Calculated properties

According to r2SCAN with the gap of HSE06, with independent particles, CdZn2TeI2Br2 (I-4m2) (gap: HSE06, wavelength: 193, period: 100, width: 30, height: 150) has a film's refractive index n at 193 nm of 2.21 and a film's extinction coefficient k at 193 nm of 1.27. According to r2SCAN+rVV10 with the gap of HSE06, with independent particles, Cd2Sn5O9Te2 (P1) (gap: HSE06, wavelength: 193, period: 100, width: 30, height: 150) has a film's refractive index n at 193 nm of 1.82 and a film's extinction coefficient k at 193 nm of 1.23. At the r2SCAN with the gap of HSE06, with independent particles level, Zn7GaCrSn3ON11 (Pmn21) (gap: HSE06, wavelength: 193, period: 100, width: 30, height: 150) shows a film's refractive index n at 193 nm of 2.24 and a film's extinction coefficient k at 193 nm of 1.16. According to PBEsol with the gap of HSE06, with independent particles, YBiCl6 (R3) (gap: HSE06, wavelength: 193, period: 100, width: 30, height: 150) has a film's refractive index n at 193 nm of 2.23 and a film's extinction coefficient k at 193 nm of 1.17.